Simulation summary

Within PBEsol, Li2AlH5 (P4/mmm) is found to have a lowest optical phonon at the zone centre (negative if imaginary) of -651.6 cm⁻¹. Ni2RhW (P4/mmm, no. 123) (lattice parameters set to TaRhNi2 values) was studied in HSE06, where its magnetic moment equals 0.26 μB per atom. Within r2SCAN, Ge2NbSi4W2 (Fmm2, no. 42) is found to have a longest distance from Si to its first shell of neighbours of 2.713 Å. Within PET-MAD-S 1.6 (machine-learned potential), Cu2O (Imma, no. 74) ((010) plane strained biaxially by -0.5%) (remark: doubtful: it relaxed to a cell whose proportions differ from the given one's by over 8%) is found to have an energy relative to the unstrained cell of 0.284 meV/atom and a mean in-plane stress, positive in tension of -0.502 GPa.